1. cubic F6WY in Fm-3m: r²SCAN+SOC formation enthalpy -3.08 eV per atom
2. rhombohedral HfIn2O6Zn in R3: r²SCAN low-frequency dielectric constant 16.4
3. trigonal HfSe2Te2Ti in P3m1: LDA V/N 24.1 Å^3/atom
4. orthorhombic AlN3Sc2 in Immm, uniaxial strain ε = +1.2% along [010]: SevenNet-l3i5 (machine-learned potential) strain energy E_s 1.179 meV/atom, uniaxial stress σ (positive in tension) 2.924 GPa
5. hexagonal BaMgOPo in P6_3mc: r²SCAN+D4 computed band-gap energy 2.41 eV
6. monoclinic ordered Hf0.75Ti0.25O2 in C2/m: r²SCAN softest optical mode frequency at q = 0 (negative if unstable) 74.09 cm⁻¹
7. tetragonal B2MgS4 in I4/m: r²SCAN+D3(BJ)-ATM harmonic mean of the directional hole effective masses 0.666 mₑ
8. W2Ti2CuAl3 in P4mm: PET-MAD-S 1.6 (machine-learned potential) arithmetic mean of the Voigt and Reuss shear moduli 70.01 GPa, modulus of elasticity (Hill average) 182.6 GPa, second-order elastic constant C11 210.6 GPa, second-order elastic constant C12 123.4 GPa, second-order elastic constant C13 125.4 GPa, second-order elastic constant C33 228.7 GPa
9. Sr2STe in R-3m, on the lattice of Ca2STe: r²SCAN mean nearest-neighbor separation 2.975 Å, average distance from the Sr site to its 6 nearest neighbors 3.027 Å
10. hexagonal Hf2S3Ti in P-62c: SCAN (remark: doubtful: it includes the strain energy of another functional's geometry) formation enthalpy -1.67 eV per atom
11. VFe4AlSi2 in R-3m, -1.5% biaxial strain in the (10-10) plane: HISS (remark: without LO-TO splitting) ω_max(Γ) 446 cm⁻¹
12. trigonal CHf2N3Ti2 in P3m1: r²SCAN+SOC formation enthalpy -1.55 eV per atom